[DD-PBE0 + transition-state theory with r2SCAN prefactors] interstitial H in amorphous In-Ge-O with an In/Ge atomic ratio of 5/1, site-averaged (remark: a learned potential made the glass; not checked against measurements; in r2SCAN it would probably ionise first at some sites): base-10 logarithm of the transition-state-theory rate (per second) of the lowest-barrier H hop between metal neighbors, q = -1, 100 °C = 2.9, base-10 logarithm of the transition-state-theory rate (per second) of the lowest-barrier H hop between metal neighbors, q = -1, 250 °C = 5.8, base-10 logarithm of the transition-state-theory rate (per second) of the lowest-barrier H hop between metal neighbors, q = -1, 400 °C = 7.5